Computed values

- TaWC [P-3m1], Nb substituting for Ta (site 2 of 2), 6.25% Nb: LDA average DOS within approximately ±0.4 eV of the Fermi level 0.358 states/eV per atom
- PdSe [P4<sub>2</sub>/m, No. 84], C on the Se site, substituted fraction x = 1/16: PBEsol average DOS within approximately ±0.4 eV of the Fermi level 0.366 states/eV per atom
- CaCu<sub>2</sub>O<sub>3</sub> [Pmmn, No. 59], Sb on the Cu site, substituted fraction x = 1/16: HSE06 average DOS within approximately ±0.4 eV of the Fermi level 0.151 states/eV per atom
- La3TiAl2O9 [Cmmm]: PBEsol average DOS within approximately ±0.4 eV of the Fermi level 0.281 states/eV per atom, spin polarization around the Fermi energy 28.60 %, highest spin magnetic moment among all atomic sites 0.493 μB
- Ta<sub>4</sub>WC<sub>2</sub>N<sub>3</sub> [Cm, No. 8]: HSE06 average DOS within approximately ±0.4 eV of the Fermi level 0.278 states/eV per atom
- ZrGaSe [P4/nmm, No. 129], I on the Se site, substituted fraction x = 1/8: LDA average DOS within approximately ±0.4 eV of the Fermi level 0.466 states/eV per atom
- SrZnSi [P6<sub>3</sub>/mmc, No. 194], neutral Sr vacancy, 24-atom simulation cell: HSEsol average DOS within approximately ±0.4 eV of the Fermi level 0.315 states/eV per atom
- Hf<sub>3</sub>N [P6<sub>3</sub>22, No. 182], neutral Ne interstitial, 24-atom simulation cell: PBEsol (remark: doubtful: the average over energy may be far from the value at the Fermi level itself, and can even change the other way) average DOS within approximately ±0.4 eV of the Fermi level 0.501 states/eV per atom